Formula & Symmetry & Functional & Heat of formation [eV atom⁻¹] & lab value \\
\hline
Be$_{2}$BO$_{4}$H & Pbca & r²SCAN & -2.54 & - \\
CoS$_{2}$ (cobalt sulfide) & Pnma & r²SCAN & -0.43 & CoS2 (Pa-3): formation enthalpy = -153.13 kJ/mol, or -0.52904 eV/atom (298 K) \\
CuAmBr6 & C2/m & r2SCAN+U+rVV10 & -0.99 & - \\
LiBaTe$_{2}$ (lithium barium telluride) & P4/nmm & r2SCAN+rVV10 & -1.47 & - \\
Ga$_{2}$AsS$_{4}$ & P4/nnc & r²SCAN & -0.56 & - \\
intermetallic TiTa$_{2}$Cr & P4/mmm & r²SCAN & 0.10 & - \\
HfTi4Ni & P4/mmm & r²SCAN & -0.08 & - \\
intermetallic Ti$_{6}$Mn$_{5}$Rh & Immm & r²SCAN & -0.27 & - \\